Simulation summary

NbRu4MoC6 (space group No. 187) by PBE => density of states within about 0.4 eV of the Fermi energy 0.542 states/eV per atom
SnMoS2Se2 (space group No. 156), +1.5% (0001) biaxial strain, out-of-plane dimension fixed by rVV10 => density of states within about 0.4 eV of the Fermi energy 0.287 states/eV per atom, energy difference ΔE with respect to the unstrained lattice 5.099 meV/atom, average in-plane stress (σxx + σyy)/2 (tensile > 0) 2.193 GPa
Ge2SbAlTe5 (space group No. 156), P3m1 ordered phase, 30% dissimilar pairs by r2SCAN => density of states within about 0.4 eV of the Fermi energy 0.143 states/eV per atom
MnCoP (space group No. 62) by PBEsol => density of states within about 0.4 eV of the Fermi energy 0.538 states/eV per atom, spin polarisation of the electronic states near the Fermi level -14.76 %, largest local magnetic moment (spin contribution) 2.476 μB
ordered W0.75Mo0.25S3 (space group No. 123) by PBE (remark: doubtful) => density of states within about 0.4 eV of the Fermi energy 0.623 states/eV per atom
NbVN2 (space group No. 174), -3% (0001) biaxial strain by PBE => density of states within about 0.4 eV of the Fermi energy 0.144 states/eV per atom
ordered InAs0.5Sb0.5 (space group No. 99), relaxed from P4mm by PBE (remark: doubtful) => density of states within about 0.4 eV of the Fermi energy 0.368 states/eV per atom
ZrCo6Ge3Si3 (space group No. 187) by optB88-vdW => density of states within about 0.4 eV of the Fermi energy 0.659 states/eV per atom